formula & symmetry & system & functional & result \\
\hline
YLaNa$_{2}$S$_{4}$ & I$\bar{4}$m2, #119 & - & r2SCAN & calculated smallest direct gap 2.690 eV \\
In$_{2}$Ca & R$\bar{3}$m, #166 & - & WC & volume 28.6 Å³/atom \\
SrPb2Te3 & P-3m1 & - & PBEsol & elastic constant C13 33.12 GPa; elastic constant C33 61.11 GPa; elastic constant C44 38.57 GPa; Poisson's ratio (Hill average) 0.262; longitudinal speed of sound in a polycrystal 3.205 km/s; transverse speed of sound in a polycrystal 1.820 km/s \\
AlMgYLa & P4mm, #99 & - & HSE06 & calculated band gap 0.00 eV \\
SnZrSe$_{2}$Te$_{2}$ & P2/m, #10 & - & rVV10 & volume 30.2 Å³/atom \\
VTi$_{4}$Ge$_{3}$ & I4/mcm, #140 & under uniaxial strain of +1.2% in the [110] direction & r2SCAN & mean transverse strain -0.241 % \\
ZnSiCl$_{6}$ & R$\bar{3}$, #148 & at the lattice parameters of CdSiCl$_{6}$ & GW (G0W0 from r2SCAN) & calculated smallest direct gap 4.292 eV \\
Al$_{2}$NiCu$_{2}$B$_{2}$ & Cmmm, #65 & - & PBEsol & density of states within about 0.2 eV of the Fermi level 0.315 states/eV per atom \\